DFT results

Compound & System & Theory & Remark & Co 2p3/2 binding energy shift relative to the substrate peak [eV] \\
\hline
adsorbate-free Co(0001) & surface Co atom (bonded to 9 Co, and to Cl and Al of the adsorbate; level with the adsorbate-free surface's top heavy atom) beside intact adsorbed AlMe2Cl, surface coverage 1.19 nm⁻² & RPBE ΔSCF on r2SCAN+rVV10 geometries & its lab check passed, but had no case like this; partly dissociated, with a bond stretched by over 18%; at best metastable, as a reacted form is lower; about the mean of a spin-split line & -0.15 \\